Formula  Symmetry  Method  Result
Na2AlVF7  Imma  r2SCAN+U shifted to the HSE06 gap  static refractive index n(0) 1.41; ε_∞ 1.98; RI at 589 nm 1.41; Δn (long-wavelength limit) 0.017; optical anisotropy Δn (589 nm) 0.019; constringence 78
C14H10Cl2Cu2N4  P2_1/c  r2SCAN+rVV10 shifted to the HSE06 gap  static refractive index n(0) 2.24; ε_∞ 5.03; RI at 589 nm 2.22; Δn (long-wavelength limit) 0.741; optical anisotropy Δn (589 nm) 0.436; threshold energy for direct absorption of 1 per micrometer 1.75 eV
Ho2CuGe4O12  P-1  r2SCAN shifted to the HSE06 gap  static refractive index n(0) 1.74; ε_∞ 3.02; RI at 589 nm 1.76; Δn (long-wavelength limit) 0.065; optical anisotropy Δn (589 nm) 0.070; constringence 57
Mg3Ti2VN6  P-1  r2SCAN shifted to the HSE06 gap  static refractive index n(0) 3.29; ε_∞ 10.8; RI at 589 nm 3.09; Δn (long-wavelength limit) 0.986; optical anisotropy Δn (589 nm) 0.936; threshold energy for direct absorption of 1 per micrometer 1.46 eV
molybdenyl nitrate  P2_1/c  r2SCAN+rVV10 shifted to the HSE06 gap  static refractive index n(0) 1.89; ε_∞ 3.58; RI at 589 nm 1.95; Δn (long-wavelength limit) 0.112; optical anisotropy Δn (589 nm) 0.115; constringence 22
Li4Ho3SbSe8  R-3m  r2SCAN shifted to the HSE06 gap  static refractive index n(0) 2.73; ε_∞ 7.43; RI at 589 nm 3.03; Δn (long-wavelength limit) 0.160; optical anisotropy Δn (589 nm) 0.258; threshold energy for direct absorption of 1 per micrometer 2.81 eV
Nb2MoO8  P1  r2SCAN shifted to the HSE06 gap  static refractive index n(0) 2.19; ε_∞ 4.80; RI at 589 nm 2.27; Δn (long-wavelength limit) 0.136; optical anisotropy Δn (589 nm) 0.152; constringence 20
C6H4AgN3O3  P2_1/c  r2SCAN+rVV10 shifted to the HSE06 gap  static refractive index n(0) 1.80; ε_∞ 3.25; RI at 589 nm 1.85; Δn (long-wavelength limit) 0.221; optical anisotropy Δn (589 nm) 0.250; constringence 23
LiBi2TaS6  R3  r2SCAN shifted to the HSE06 gap + SOC  static refractive index n(0) 3.33; ε_∞ 11.1; RI at 589 nm 4.37; Δn (long-wavelength limit) 0.308; optical anisotropy Δn (589 nm) 0.575; threshold energy for direct absorption of 1 per micrometer 1.61 eV
Cd3Te2S  P3m1  r2SCAN shifted to the HSE06 gap + SOC  static refractive index n(0) 2.64; ε_∞ 6.95; RI at 589 nm 2.75; Δn (long-wavelength limit) 0.009; optical anisotropy Δn (589 nm) 0.070; threshold energy for direct absorption of 1 per micrometer 0.74 eV
RaPb2(CO3)2F2  R-3m  r2SCAN+rVV10 shifted to the HSE06 gap  static refractive index n(0) 1.91; ε_∞ 3.65; RI at 589 nm 1.95; Δn (long-wavelength limit) 0.178; optical anisotropy Δn (589 nm) 0.197; constringence 32
arsenic dioxide  C2/c  r2SCAN shifted to the HSE06 gap  static refractive index n(0) 2.18; ε_∞ 4.77; RI at 589 nm 2.25; Δn (long-wavelength limit) 0.173; optical anisotropy Δn (589 nm) 0.193; constringence 25